Q: What does r²SCAN give for an O atom (bonded to 2 In and 1 Ga; 3.35 Å from the defect) at an O vacancy (charge 0; the missing O was bonded to 1 In, 1 Ga and 1 Zn; nearest metals Ga at 1.5 Å, Zn at 1.7 Å, In at 2.3 Å, Zn at 3.0 Å and Zn at 3.2 Å) in amorphous InGaZnO₄ with a low mass density of 5.24 g cm⁻³ (remark: not checked against measurements; a learned potential made the glass; the structure isn't a minimum in HSE06; with the core hole its sign may differ)?
A: The initial-state O 1s binding-energy shift (relative to its element's mean in the defect-free film) is 0.59 eV and the initial-state O 1s binding-energy shift (relative to the same atom without the defect) is -0.08 eV.